zinc-blende gallium monoarsenide, Bi on the Ga site (Bi_Ga), charge +2, atom: Ga with 4 As at 2.44 to 2.48 Å, 4.1 Å from the defect | r²SCAN | ground-state partial charge on gallium from Bader analysis: 0.66 e | change in Ga Bader charge relative to the perfect crystal: -0.01 e
amorphous InGaZnO4 with a surface OH density of 6.9 nm⁻², surface Ga atom (bonded to 4 O, and to N of the adsorbate; 1.0 Å below the adsorbate-free surface's top heavy atom; one of 2 alike) beside intact adsorbed In(NMe2)3, coverage 0.86 per nm² | r2SCAN on r2SCAN+rVV10 geometries (remark: one small patch, and a learned potential made the glass; the surface is metastable, as it has a lower form) | Bader effective charge of gallium in the ground state: 1.87 e | Ga Bader charge (core-hole state, incl. hole charge): 2.25 e | highest minus lowest initial-state Ga 2p3/2 core-level shift (CLS) among like atoms: 0.23 eV
wurtzite gallium mononitride, Sc–vacancy complex (Sc_Ga–V_N), charge +1, atom: Ga with 3 N at 1.92 to 1.95 Å, 2.0 Å from the defect | r²SCAN (remark: the vacancy's electrons may be shared out unevenly) | ground-state partial charge on gallium from Bader analysis: 1.15 e | change in Ga Bader charge relative to the perfect crystal: -0.46 e
β-gallia, Hf–H complex (Hf_Ga–H_i), charge 0, on the Ga site with 6 O at 1.94 to 2.07 Å | r²SCAN | Bader charge on a single Ga atom at 3.0 Å from the defect centre: 1.90 e | mean Bader charge on 2 O atoms at 3.1 Å from the defect centre: -1.33 e | Bader charge on a single Ga atom at 3.5 Å from the defect centre: 2.00 e | mean Bader charge on 2 O atoms at 3.5 Å from the defect centre: -1.31 e | Bader charge on a single Ga atom at 3.9 Å from the defect centre: 2.00 e | Bader charge on a single Ga atom at 4.2 Å from the defect centre: 1.99 e